With r2SCAN+rVV10, we obtain for the reaction BuSH → SBu* + H* (by S-H scission, on the surface's metal atoms; BuSH = butanethiol) on (2×1) oxygen-covered Mo(110) surface (½ ML in threefold sites) (1.12 nm² surface unit cell) (remark: not checked against measurements) a reaction energy (from the separated reactants to the adsorbed products, with the surface annealed) of -2.52 eV. Calculations on *HCO → *CH + *O over Ru(10-15) with optB88-vdW//rev-vdW-DF2 (remark: not checked against measurements) yield a reaction energy (each species adsorbed separately) of -1.03 eV. With HSE06-D3(BJ)//r2SCAN+rVV10, we obtain for the etch step (*Si)2(*SiH)SiH + H(g) → (*Si)(*SiH)SiH2 + *Si (H• breaking the Si-Si back bond; doped with As; As in place of a subsurface Si, two bonds from the site) on (2×1) Si(100) with one hydrogen atom chemisorbed on each atom of the surface dimers (1.18 nm² supercell) (remark: not checked against measurements; a state is metallic, and so sensitive to the k-mesh; for very heavy doping, and the dopant's effect is uncertain by about 0.1 eV; its electronic state is in doubt) a reaction energy (from the separated reactants to the product) of -1.80 eV. With r2SCAN+rVV10, we obtain for the reaction [C4H10O3P]* + Ru(tmm)(CO)3 → [C4H10O3P]Ru(tmm)(CO)2* + CO (Ru(tmm)(CO)3 = tricarbonyl(trimethylenemethane)ruthenium) at a full inhibitor layer of butylphosphonic acid (bound by BuPO3H2 + OH* → PC4H10O3* + H2O; 3.3 per nm²), less one molecule per cell, on amorphous HfO<sub>2</sub> surface bearing 6.7 OH groups per nm² (1.19 nm² surface unit cell) (remark: not checked against measurements; one patch of a glass that a learned potential made; the separated products may be too high) a reaction energy (from the separated reactants to the separated products) of 0.78 eV. With ωB97M-V//r2SCAN+rVV10, we obtain for the reaction O-H* + Hf(NMe2)4 → O-Hf(NMe2)3* + HNMe2 (Hf(NMe2)4 = tetrakis(dimethylamido)hafnium) on amorphous Ta2O5 with 4.7 OH per nm² (1.27 nm² cell) (remark: not checked against measurements; one patch of a glass that a learned potential made; the slab has a lower form) a reaction energy (from the separated reactants to the adsorbed products) of -2.73 eV, a reaction energy (from the separated reactants to the separated products) of -1.84 eV and a desorption energy of the gaseous product of 0.88 eV. With rev-vdW-DF2//r2SCAN+rVV10, we obtain for the etch step *AlCl2 + Cl2(g) → *AlCl2-Cl + Cl (on 1 Al and 1 N) (Cl2 splitting its Cl-Cl bond; once the site has reacted with 2 Cl2) on clean AlN(10-10) (surface unit cell of 0.93 nm²) (remark: not checked against measurements; other bonds change too; the product is barely a minimum; the product isn't quite the equation's) a reaction energy (from the separated reactants to the product) of -2.95 eV. Calculations on the reaction O-H* + Ge2H6 → O-GeH2(GeH3)* + H2 on model SiOCH: methylated a-SiO<sub>2</sub>, 2.8 Si-CH<sub>3</sub> nm⁻², 1.4 OH nm⁻² (1.45 nm² surface unit cell) with HSE06-D3(BJ)//r2SCAN+rVV10 (remark: not checked against measurements; one patch of a glass that a learned potential made; the slab may have a lower form) yield a reaction energy (from the separated reactants to the adsorbed products) of -0.52 eV, a reaction energy (from the separated reactants to the separated products) of -0.45 eV and a desorption energy of the gaseous product of 0.08 eV. Calculations on the reaction OH* + aniline → NHPh* + H2O on GaN(0001), with OH on three in four of the top Ga atoms and H2O on the rest (1.05 nm² cell) with ωB97M-V//r2SCAN+rVV10 (remark: not checked against measurements; other bonds change too; the polar slab has an unscreened field; the slab has a lower form) yield a reaction energy (from the separated reactants to the adsorbed products) of -0.23 eV, a reaction energy (from the separated reactants to the separated products) of 0.48 eV and a desorption energy of the gaseous product of 0.70 eV. Calculations on the elementary step CHCO* + * → CH* + CO* on Rh(111) with r2SCAN+rVV10//rev-vdW-DF2 (remark: not checked against measurements; the slab's lower magnetic state isn't used) yield a reaction energy (each species adsorbed separately) of -1.33 eV. With optB88-vdW//rev-vdW-DF2, we obtain for the decomposition of chemisorbed or physisorbed TiNCl<sub>2</sub> to surface-bound TiNCl and Cl on N/Ti-terminated TiN(100) (remark: this method puts whole depositions too far uphill) a reaction energy (each species adsorbed separately) of 1.17 eV. With optB88-vdW//rev-vdW-DF2, we obtain for the reaction CH2NCH2* → CH2NCH* + H* on Cu(111) (remark: not checked against measurements) a reaction energy (each species adsorbed separately) of 0.66 eV. With rev-vdW-DF2//r2SCAN+rVV10, we obtain for the reaction TaCl5 → TaCl4* + Cl* at a full inhibitor layer of butanethiol (bound by BuSH → C4H9* + S* + ½ H2; 2.7 per nm²), less one molecule per cell, on bare W(110) (1.48 nm² cell) (remark: not checked against measurements; the inhibitors move aside, over an unknown barrier) a reaction energy (from the separated reactants to the adsorbed products) of -2.79 eV. Calculations on the reaction Al(N(CH3)2)2(Cp)* → Al(N(CH3)2)(Cp)* + N(CH3)2* on Al-terminated γ-TiAl(110) with optB88-vdW//rev-vdW-DF2 (remark: this method puts whole depositions too far uphill) yield a reaction energy (each species adsorbed separately) of -0.29 eV. Calculations on the reaction CoCp(CO)* → Co(CO)* + (Cp)* on Si-terminated CoSi2(111) with rev-vdW-DF2 (remark: this method puts whole depositions too far uphill) yield a reaction energy (each species adsorbed separately) of -0.32 eV. Calculations on the reaction SiHI2* → SiI2* + H* on Si-terminated C49-TiSi2(021) (axes a < c < b) with r2SCAN+rVV10//rev-vdW-DF2 (remark: not checked against measurements; the surface itself rearranges; an adsorbate has partly split) yield a reaction energy (each species adsorbed separately) of -0.17 eV.